Computed values

Crystal & Symmetry & System & Functional & Remark & Result \\
\hline
BaTaSbO6 & P-31c, no. 163 & at 600 K & r2SCAN & - & frequency below which heat is carried in 100 nm grains (50%) 58 cm-1; frequency below which heat is carried in 100 nm grains (90%) 233 cm-1 \\
Ba3Al2Ge2 & Immm, no. 71 & - & r2SCAN & - & vibrational free energy (50 K) 23 meV/atom; vibrational free energy (100 K) 17 meV/atom; vibrational free energy (200 K) -9 meV/atom; vibrational free energy (298 K) -47 meV/atom; vibrational free energy (600 K) -205 meV/atom; vibrational free energy (1000 K) -475 meV/atom \\
BiSiTe3 & R-3, no. 148 & hole carriers & r2SCAN with spin–orbit coupling & The undoped crystal's own electrons and holes change the coefficient by 10 μV/K or more up to 10¹⁹ per cm³ at 600 K and up to 10¹⁹ at 900 K, and the second set's often at heavier doping and lower temperature too. Those values, of which some even have their sign reversed, hang on the gap, and on giving electrons and holes the same relaxation time. r2SCAN usually makes a gap too narrow. HSE06 gives these bands a gap of 0.39 eV & Seebeck coefficient at 900 K (doping 1e+18 per cm³) -29 μV/K; Seebeck coefficient at 900 K (doping 1e+19 per cm³) 189 μV/K; Seebeck coefficient at 900 K (doping 1e+20 per cm³) 219 μV/K; Seebeck coefficient at 900 K (doping 1e+21 per cm³) 71 μV/K \\
La2CoCrO6 & P21/c, no. 14 & at 600 K & r2SCAN+U & - & lattice thermal conductivity 2.9 W/(m K); isotopically pure lattice thermal conductivity 2.9 W/(m K); lattice thermal conductivity in 100 nm grains 2.4 W/(m K); lattice thermal diffusivity 0.84 mm²/s; isochoric heat capacity 3.38 MJ/(m³ K); heat capacity weighted anharmonic linewidth percent of frequency 4.7 \\
YbAl2Si2 & P-3m1, no. 164 & - & r2SCAN & - & energy of formation -0.40 eV/atom \\
K3(B12H12)Br & R-3m, no. 166 & hole carriers & r2SCAN with spin–orbit coupling & - & Seebeck coefficient at 900 K (doping 1e+18 per cm³) 797 μV/K; Seebeck coefficient at 900 K (doping 1e+19 per cm³) 599 μV/K; Seebeck coefficient at 900 K (doping 1e+20 per cm³) 400 μV/K; Seebeck coefficient at 900 K (doping 1e+21 per cm³) 200 μV/K \\
6H-perovskite Ba3CaRu2O9 & - & - & r2SCAN & - & highest mode slope 7.3 cm-1/GPa; highest mode Gruneisen parameter 0.94; least Gruneisen parameter of modes from 50 cm-1 -2.0; bulk modulus 104 GPa \\
NaDySe2 & R-3m, no. 166 & at 300 K & r2SCAN+rVV10 & - & frequency below which heat is carried in 100 nm grains (50%) 71 cm-1; frequency below which heat is carried in 100 nm grains (90%) 145 cm-1 \\